{"compound": "gas-phase dissociative electron attachment e⁻ + SnH3Me → SnH3⁻ + CH3", "method": "B2GP-PLYP-D3(BJ)//ωB97X-D3(BJ)", "remark": "not checked against measurements", "thermochemical threshold E_th(0 K) [eV]": 1.06}
{"compound": "(-111) surface of monoclinic ZrO2, bare at first, after ligand exchange of 5.3 O per nm² at a ratio of 2 Br per O", "system": "in-plane supercell area: 1.33 nm2", "method": "r2SCAN+rVV10", "remark": "a rebuilt layer, which a real surface needn't reach; from a provisional projection", "ICOHP before modification, averaged over the intact back bonds between O and lifted surface Zr bound to 3 added Br [eV]": -3.25, "ICOHP_avg of retained Zr–O back bonds following the modification step (lifted surface Zr coordinated by 3 introduced Br) [eV]": -4.49}
{"compound": "single Sb adatom on clean TiN(100)", "method": "transition-state theory on RPBE with r2SCAN+rVV10's prefactor", "remark": "the same calculation in r2SCAN+rVV10 missed its lab check on barriers; the program warned about an electronic state", "surface-diffusion hop rate per path, lowest-barrier direction, 25 °C [s⁻¹]": 5.3, "surface-diffusion hop rate per path, lowest-barrier direction, 100 °C [s⁻¹]": 1200, "surface-diffusion hop rate per path, lowest-barrier direction, 250 °C [s⁻¹]": 560000, "surface-diffusion hop rate per path, lowest-barrier direction, 400 °C [s⁻¹]": 1.7e+07}
{"compound": "non-polar orthorhombic (Pbcn) HfO2 with Al on 18.8% of the cation sites and compensating vacancies on 4.69% of the O sites", "system": "stress-free, one quasi-random Hf26Al6O61 cell", "method": "r2SCAN+rVV10", "remark": "not checked against measurements", "minimum pseudocubic lattice parameter [Å]": 4.853, "intermediate edge length of the pseudocubic cell [Å]": 5.124, "maximum pseudocubic lattice parameter [Å]": 5.590}
{"compound": "gaseous ZrCl4(C2H4)", "system": "name: tetrachloro(ethylene)zirconium", "method": "PBE0-D3(BJ)//ωB97X-D3(BJ)", "remark": "not checked against measurements", "ionization energy without geometry relaxation [eV]": 10.45, "EA_v [eV]": 1.21, "adiabatic EA [eV]": 2.09, "anion vertical detachment energy [eV]": 3.31}
{"compound": "MoN(CO)3* → Mo(CO)3* + N* on the Mo/N-terminated β-Mo2N(001) surface", "method": "optB88-vdW//rev-vdW-DF2", "remark": "this method puts whole depositions too far uphill", "ΔE_rxn (species adsorbed separately) [eV]": -0.17}
{"compound": "the gas-phase dissociation CF3OCF=CF2⁺ → CF3O + C2F3⁺", "system": "parent molecule: perfluoro(methyl vinyl ether)", "method": "ωB97M-V//ωB97X-D3(BJ)", "remark": "not checked against measurements; a ground state's spin is unsure", "dissociation energy D_0 [eV]": 5.27}
{"compound": "regular C-C bond near the SiO2/4H-SiC interface (polar faces, model 4)", "system": "1.1 Å into the 4H-SiC from interface 1, the Si face, (0001), of 4H-SiC against SiO2, at a site bonded to 1 C + 3 Si", "method": "HSE06", "remark": "one site in one model; one charge is only metastable; the defect moves or rebonds away from this site; this method missed its lab check", "Fermi level above the 4H-SiC VBM at which charge states +1 and 0 have equal formation energy [eV]": -0.89, "+1/0 charge-transition level with respect to the 4H-SiC CBM, positive below it [eV]": 4.02, "E(+1/0) − E_V, with E_V of amorphous SiO2 [eV]": 1.63, "E_C − E_t (+1/0, a-SiO2) [eV]": 5.84}
{"compound": "gas-phase reaction AlH2(iPr-amd) → AlH2(CH3CH(CH3)NC(CH3)NCHCH3) + CH3", "system": "iPr-amd: N,N'-diisopropylacetamidinate", "method": "PBE0-D3(BJ)", "remark": "not checked against measurements; a structure keeps a stray imaginary mode", "reaction enthalpy Δ_rH at T = 298 K [kJ mol⁻¹]": 308.0, "reaction entropy ΔS at T = 298 K and p = 1 bar [J/(mol K)]": 180}
{"compound": "an O vacancy in amorphous In-Ga-Zn oxide (In:Ga:Zn = 3:1:1)", "system": "168-atom sample no. 8", "method": "HISS + transition-state theory with r2SCAN prefactors", "remark": "a learned potential made the glass; not checked against measurements", "log₁₀ D_q (cm² s⁻¹), q = +2, at 100 °C": -26.5, "log₁₀ D_q (cm² s⁻¹), q = +2, at 200 °C": -21.4, "log₁₀ D_q (cm² s⁻¹), q = +2, at 300 °C": -18.1, "log₁₀ D_q (cm² s⁻¹), q = +2, at 400 °C": -15.7}
{"compound": "gaseous ZnEt2", "system": "name: diethylzinc (DEZ)", "method": "ωB97M-V//ωB97X-D3(BJ)", "C 2p character of the vertically ionized orbital [%]": 80, "H 1s character of the vertically ionized orbital [%]": 11, "C 2s character of the vertically ionized orbital [%]": 5, "contribution from outside the free atoms' occupied shells to the orbital emptied by vertical ionisation [%]": 4, "root-mean-square orbital radius r_rms of the electron removed by vertical ionization [Å]": 2.3}
{"compound": "Si(100)-(2×1):H with one H on each dimer atom", "system": "etch step (*Ge)2(*SiH)SiH + F2(g) → (*Ge)(*SiH)SiHF + *GeF (F2 breaking the Si-Ge back bond; Ge in place of two of the site's Si neighbours), in-plane supercell area: 1.18 nm2", "method": "r2SCAN+rVV10", "length of the Si–F bond formed in the reaction, in the product geometry [Å]": 1.60, "length of the Ge–F bond formed in the reaction, in the product geometry [Å]": 1.80}